Compound; Space group; Theory; Highest polar longitudinal optical phonon frequency [cm⁻¹]
LaMg3Bi3; R-3; r2SCAN and r2SCAN+rVV10; 241
triclinic selenium disulfide; P1; r2SCAN and r2SCAN+rVV10; 461
tetragonal TaInMnO6; P42nm; r2SCAN+U and HSE06; 809
CsMnBi; P4/nmm; r2SCAN+rVV10 and PBEsol+U; 173
rhombohedral Al4C3; R-3m; r2SCAN; 874
trigonal Ga3Sr3SbSi2O14; P321; r2SCAN; 1032
orthorhombic potassium pentazolate; Pnma; r2SCAN; 1258
β-SrGeP2O8; -; r2SCAN; 1228